Computed values

| crystal | symmetry | case | theory | remark | formation energy [eV] |
|---|---|---|---|---|---|
| Ag8P | I4/mmm | neutral native P interstitial, 27-atom cell, Ag-rich growth conditions | PET-OMat-S (machine-learned potential) | doubtful: the cell, or its vacuum, may be too small for this result | -0.06 |
| NbWMo2 | P4/mmm | neutral Mo-on-W antisite defect, supercell size: 32 atoms, reference: pure elements | GGA-PBEsol | - | 0.06 |
| Ti3Pt3GeSi2 | Imm2 | neutral Ti vacancy (site 1 of 2), 36-atom cell, from the pure elements | GGA-PBEsol | - | 4.44 |
| La2CuSi | R3m | neutral O in an interstitial position, supercell size: 32 atoms, reference: pure elements | HSE | doubtful: it includes the strain energy of another functional's geometry | -5.89 |
| TiFePt2 | P4/mmm | neutral Fe vacancy, supercell size: 32 atoms, reference: pure elements | GGA-PBEsol | - | 1.51 |
| HfZrFe4 | F-43m | neutral Zr vacancy, supercell size: 24 atoms, reference: pure elements | PET-OMat-S (machine-learned potential) | - | 2.89 |
| half-Heusler VCoGe | - | neutral vanadium-on-Co antisite defect, supercell size: 24 atoms, reference: pure elements | r2SCAN+rVV10 | - | 3.60 |
| LaZrGe | P4/nmm | neutral La vacancy, supercell size: 24 atoms, reference: pure elements | LDA | doubtful: it includes the strain energy of another functional's geometry | 3.17 |